tetragonal Zr-Fe-Ru compound Zr$_{2}$FeRu (P4/mmm) by r2SCAN meta-GGA → 450 nm reflectance 53 %, 550 nm reflectance 52 %, 633 nm reflectance 52 %, 650 nm reflectance 53 %
orthorhombic Nb-Ru-Al compound NbRu$_{6}$Al$_{5}$ (Immm) by r2SCAN meta-GGA → 450 nm reflectance 46 %, 550 nm reflectance 38 %, 633 nm reflectance 36 %, 650 nm reflectance 36 %
trigonal ordered AgGa$_{0.25}$Al$_{1.75}$ (P$\bar{3}$m1) by r2SCAN meta-GGA → 450 nm reflectance 76 %, 550 nm reflectance 78 %, 633 nm reflectance 82 %, 650 nm reflectance 82 %
monoclinic Sc$_{4}$GeTe$_{4}$ (C2/m) by r2SCAN+rVV10 → 450 nm reflectance 38 %, 550 nm reflectance 40 %, 633 nm reflectance 43 %, 650 nm reflectance 44 %
orthorhombic Mg-Hf compound Mg$_{3}$Hf$_{5}$ (Pmm2) by r2SCAN meta-GGA → 450 nm reflectance 57 %, 550 nm reflectance 59 %, 633 nm reflectance 61 %, 650 nm reflectance 62 %
tetragonal Nb-V-W compound NbV$_{2}$W (P4/mmm) by r2SCAN meta-GGA → 450 nm reflectance 57 %, 550 nm reflectance 57 %, 633 nm reflectance 56 %, 650 nm reflectance 56 %
cubic molybdenum antimonide (Im$\bar{3}$m) by r2SCAN meta-GGA → 450 nm reflectance 55 %, 550 nm reflectance 53 %, 633 nm reflectance 52 %, 650 nm reflectance 50 %
tetragonal Ca-Mg-Ag compound CaMg$_{4}$Ag$_{2}$ (P4$_{2}$/mnm) by r2SCAN meta-GGA → 450 nm reflectance 79 %, 550 nm reflectance 79 %, 633 nm reflectance 78 %, 650 nm reflectance 78 %
Y5GaTe4 (I4/m) by r2SCAN+rVV10 → 450 nm reflectance 28 %, 550 nm reflectance 32 %, 633 nm reflectance 33 %, 650 nm reflectance 34 %
Au3GaSn (C2/m) by r2SCAN meta-GGA → 450 nm reflectance 74 %, 550 nm reflectance 75 %, 633 nm reflectance 75 %, 650 nm reflectance 76 %
orthorhombic palladium gold selenide Pd$_{8}$Au$_{2}$Se (Imm2) by r2SCAN meta-GGA → 450 nm reflectance 55 %, 550 nm reflectance 57 %, 633 nm reflectance 62 %, 650 nm reflectance 62 %
orthorhombic scandium molybdenum boride ScMo$_{3}$B$_{4}$ (Amm2) by r2SCAN meta-GGA → 450 nm reflectance 49 %, 550 nm reflectance 52 %, 633 nm reflectance 59 %, 650 nm reflectance 59 %
tetragonal Ta-W-Mo compound Ta$_{3}$WMo$_{2}$ (P4/mmm) by r2SCAN meta-GGA → 450 nm reflectance 49 %, 550 nm reflectance 49 %, 633 nm reflectance 54 %, 650 nm reflectance 55 %
monoclinic lanthanum ruthenium tin nitride La$_{2}$Ru$_{2}$Sn$_{2}$N (C2/m) by r2SCAN meta-GGA → 450 nm reflectance 48 %, 550 nm reflectance 47 %, 633 nm reflectance 46 %, 650 nm reflectance 46 %
rhombohedral ordered CaGa$_{0.5}$Al$_{1.5}$ (R$\bar{3}$m) by r2SCAN meta-GGA → 450 nm reflectance 57 %, 550 nm reflectance 52 %, 633 nm reflectance 61 %, 650 nm reflectance 62 %
monoclinic yttrium scandium sulfide Y$_{4}$ScS$_{7}$ (Cm) by r2SCAN meta-GGA → 450 nm reflectance 21 %, 550 nm reflectance 17 %, 633 nm reflectance 14 %, 650 nm reflectance 14 %